Calculated properties

With r2SCAN+rVV10, we obtain for VMo3Se8 in P-6m2 a V/N of 20.7 Å^3/atom.